Calculated properties

r2SCAN+D3(BJ) run on C₁₀H₁₂Cl₂AgN₄O₂ (P-1) finished: d_max from N to its first coordination shell = 1.339 Å
DFT-PBEsol run on Co2AlSn (P4/mmm), P4/mmm order with 33% unlike pairs finished: lattice constant a = 4.192 Å, c = 2.977 Å, density = 8.366 g cm⁻³, mean nearest-neighbour distance = 2.545 Å
MEAM (force field) run on Ti₃Co₅ (Cmmm), uniaxial strain ε = -0.5% along [001] finished: strain energy = 0.073 meV per atom, uniaxial stress (tension positive) = -0.327 GPa
DFT-r2SCAN run on RbKP₆ (P4/nbm) finished: ΔE vs. I422 order = -2.135 meV per atom
DFT-r2SCAN run on HfZrTi₂O₈ (Cm), biaxially strained by -1.6% in the (001) plane finished: orientationally averaged effective hole mass (harmonic average) = 1.766 m₀, strain energy = 5.428 meV per atom, average of the two in-plane principal stresses (tension taken as positive) = -3.760 GPa
DFT (LDA) run on PbH₃BCl₅NSi (P2₁/m) finished: ΔHf = -0.79 eV atom⁻¹
DFT-r2SCAN run on Li4TiS4 (I-42m) finished: average volume per atom = 20.7 Å³/atom
optB88-vdW run on CaZn₂O₃ (Immm) finished: orientationally averaged effective hole mass (harmonic average) = 1.167 m₀, Voigt–Reuss–Hill shear modulus = 51.91 GPa, Young's modulus (Voigt–Reuss–Hill average) = 137.3 GPa, Poisson's ratio (Voigt–Reuss–Hill average) = 0.323, polycrystalline longitudinal sound velocity = 6.199 km/s